Pt3Tl (Pm-3m)
functional: HISS
polycrystalline transverse sound velocity: 1.624 km/s
Debye temperature from elastic constants: 215.0 K

Sr2SnO2Se2 (C2/m)
functional: DFT (PBEsol)
polycrystalline transverse sound velocity: 2.241 km/s
Debye temperature from elastic constants: 269.5 K

K$_6$Au$_2$Se$_3$S (R3, #146)
functional: PET-OMAD-S (machine-learned potential)
polycrystalline transverse sound velocity: 1.398 km/s
Debye temperature from elastic constants: 145.1 K

Rh4AlGaSi4 (#12)
functional: PET-MAD-S 1.6 (machine-learned potential)
polycrystalline transverse sound velocity: 3.003 km/s
Debye temperature from elastic constants: 412.0 K

La$_4$Se$_3$O (Pm$\bar{3}$m, #221)
functional: DFT (LDA)
polycrystalline transverse sound velocity: 2.553 km/s
Debye temperature from elastic constants: 291.5 K

K2CdBrCl3 (Cm)
functional: DFT (PBEsol)
polycrystalline transverse sound velocity: 1.709 km/s
Debye temperature from elastic constants: 185.9 K

Pb$_3$CdSe$_4$ (C2/m, #12)
functional: DFT (PBEsol)
polycrystalline transverse sound velocity: 1.710 km/s
Debye temperature from elastic constants: 190.3 K

NbCrMo (Imma, #74)
functional: SevenNet-0 (machine-learned potential)
polycrystalline transverse sound velocity: 2.043 km/s
Debye temperature from elastic constants: 276.4 K

Sc2NiSb (Amm2)
functional: hybrid DFT (HSE06)
polycrystalline transverse sound velocity: 3.103 km/s
Debye temperature from elastic constants: 378.2 K

Cu3Sc2AlO6 (C2/m)
functional: DFT (PBEsol)
polycrystalline transverse sound velocity: 3.390 km/s
Debye temperature from elastic constants: 499.7 K

Ba$_3$SrPt$_2$I$_2$ (Pm, #6)
functional: DFT (r2SCAN)
polycrystalline transverse sound velocity: 1.340 km/s
Debye temperature from elastic constants: 134.8 K

Hf$_3$TiSe$_8$ (P1, #1)
functional: SevenNet-0+D3(BJ) (machine-learned potential)
polycrystalline transverse sound velocity: 1.829 km/s
Debye temperature from elastic constants: 218.7 K

CsAg2I3 (Immm)
functional: DFT (PBEsol)
polycrystalline transverse sound velocity: 1.154 km/s
Debye temperature from elastic constants: 116.4 K

Ba$_3$SrAu$_2$O$_4$Br$_2$ (Cm, #8)
functional: DFT (PBEsol)
polycrystalline transverse sound velocity: 1.547 km/s
Debye temperature from elastic constants: 176.7 K

SbAsP$_6$ (R3, #146)
functional: DFT (PBEsol)
polycrystalline transverse sound velocity: 2.109 km/s
Debye temperature from elastic constants: 256.1 K

YScAg3 (Cmcm)
functional: hybrid DFT (HSE06)
polycrystalline transverse sound velocity: 1.838 km/s
Debye temperature from elastic constants: 222.8 K